* Ba<sub>2</sub>BeN<sub>2</sub> [I4/mmm, no. 139], -1.5% uniaxial strain along [100]: PBEsol+D3(BJ) strain energy 1.215 meV/atom, σ (uniaxial, tension positive) -1.355 GPa
* In<sub>3</sub>AlNP<sub>3</sub> [Cm, no. 8]: PET-OMat-S (machine-learned potential) (remark: without LO-TO splitting) highest-frequency Γ mode without LO–TO splitting 464 cm^-1
* LuSbSe [I4/mmm, no. 139]: PBEsol lowest zone-center optical phonon frequency (negative if imaginary) 45.16 cm^-1
* B-V2O5 [C2/c], +3% shear strain between [001] and [010]: DD-PBE0 calculated band-gap energy 2.38 eV; vs expt.: unstrained V2O5 (Pmmn): band gap 2.23 eV
* defect chalcopyrite CdAl<sub>2</sub>Te<sub>4</sub>: PET-OMat-S (machine-learned potential) formation energy per atom -0.48 eV per atom
* Sr2Au3Ge [R-3m]: r²SCAN density of states within about 0.2 eV of the Fermi energy 0.388 states/eV per atom
* CaZnSi [C2/m, no. 12], on the lattice of CaZnAl: PBEsol bulk resistivity at room temperature 47.2 uOhm cm
* Y<sub>2</sub>SSe<sub>2</sub> [C2/m, no. 12]: DD-RSH-CAM calculated band-gap energy 2.54 eV
* Ni3AuSn2 [P6/mmm], on the lattice of Ni3InSn2: HISS total magnetic moment per atom 0.04 μB/atom
* stannite Ag<sub>2</sub>CdGeSe<sub>4</sub>: PBEsol atomic volume 25.7 Å³ per atom
* Y2CdCu3 [P4mm]: mBEEF density of states within about 0.2 eV of the Fermi energy 0.277 states/eV per atom
* SrLa<sub>2</sub>O<sub>4</sub> [C2/m, no. 12]: HSE06+D3(BJ) calculated band-gap energy 3.63 eV
* CaAgInSe<sub>3</sub> [Cm, no. 8]: r²SCAN (remark: doubtful) orientationally averaged effective hole mass (harmonic average) 0.793 m_0
* Ba<sub>2</sub>AuO<sub>2</sub>F [R-3m, no. 166]: PBEsol single-crystal elastic constant C33 43.27 GPa, single-crystal elastic constant C44 10.91 GPa, Poisson's ratio from the Hill-averaged bulk and shear moduli 0.393, polycrystalline P-wave velocity 3.078 km s⁻¹, aggregate shear-wave velocity V<sub>S</sub> 1.293 km s⁻¹, elastic Debye temperature θ<sub>D</sub> 155.8 K
* SnSi3 [Fmm2]: PBEsol isotropic shear modulus μ (Hill approximation) 35.27 GPa, VRH-averaged elastic modulus E 90.45 GPa, Poisson's ratio from the Hill-averaged bulk and shear moduli 0.282, Vickers hardness H<sub>V</sub> from an empirical formula 5.326 GPa, polycrystalline P-wave velocity 5.818 km s⁻¹, aggregate shear-wave velocity V<sub>S</sub> 3.205 km s⁻¹
* Cs<sub>4</sub>KCuO<sub>2</sub>Se [P4/mmm, no. 123]: r²SCAN+D4 atomic volume 34.1 Å³ per atom
* Hf2NbVN2 [Pm]: PBEsol bulk resistivity at room temperature 46.1 uOhm cm
* Y<sub>2</sub>Fe<sub>2</sub>BC [Imma, no. 74]: r²SCAN formation energy per atom -0.21 eV per atom
* ordered CdI<sub>1.5</sub>Cl<sub>1.5</sub> [C2, no. 5], +1% biaxial strain in the (001) plane: sX-LDA calculated E<sub>g</sub> (direct) 3.145 eV
* CrMo<sub>2</sub>Pt<sub>6</sub>Zn<sub>3</sub> [Cmmm, no. 65]: SevenNet-l3i5 (machine-learned potential) (remark: not the ground state; without LO-TO splitting) highest-frequency Γ mode without LO–TO splitting 238 cm^-1
* CdLa<sub>3</sub>O [Pm-3m, no. 221]: PBEsol+SOC (remark: doubtful) density of states within about 0.2 eV of the Fermi energy 0.697 states/eV per atom
* orthorhombic TiSnGe2O8 [Imm2], in the HfSnGe2O8 lattice: HSE06 calculated band-gap energy 3.09 eV
* NaSr<sub>2</sub>InI<sub>2</sub>Br<sub>4</sub> [P1, no. 1]: MACE-MPA-0 (machine-learned potential) atomic volume 40.8 Å³ per atom
* Hf<sub>2</sub>RuSi<sub>2</sub> [Immm, no. 71]: HSE06 lowest zone-center optical phonon frequency (negative if imaginary) 133.4 cm^-1